{"compound": "O4SiW", "space_group": "I41md, No. 109", "method": "r2SCAN", "unit-cell parameter a [Å]": 6.111, "c-axis lattice parameter [Å]": 6.044, "mass density [g/cc]": 8.120, "average nearest-neighbour interatomic distance [Å]": 1.786, "average distance from W to its 6 nearest neighbors [Å]": 2.021}